DFT results

tetragonal AlLaBaO4 (space group No. 107), compare: structure
functional: PBE against the same structure
ΔE_PBE relative to the trial's reported lower-energy structure: 81 meV atom⁻¹

triclinic EuB2OF6 (space group No. 1)
functional: r2SCAN+rVV10
mean atomic volume: 10.9 Å³ per atom

Mg2Rh10H3 (space group P-3m1)
functional: r2SCAN
formation energy: -0.17 eV per atom

Sr2Pt2InH2 (space group C2/c), no spin
functional: r2SCAN
computed bandgap energy: 0.00 eV